First-principles data

Compound & System & Method & Remark & Bader charge of C (ground state) [e] & Bader charge of C (with the core hole, counting its charge) [e] & Adsorbate's gain of Bader electrons with the core hole (which overstates the charge transfer) & Range of the initial-state C 1s shifts over the like atoms (highest less lowest) [eV] \\
\hline
bare Pnma-NiSi(010) (shortest cell edge along b) & C atom (in C4H10Al; bonded to 3 H and C; one of 2 alike) of reacted AlEt3 (split into C4H10Al (on Ni) and C2H5 (on Si)), coverage 0.89 per nm² & r2SCAN on r2SCAN+rVV10 geometries & the thin slab distorts; the surface is metastable, as it has a lower form; other products may be lower & 0.05 & -1.07 & 0.43 & 0.33 \\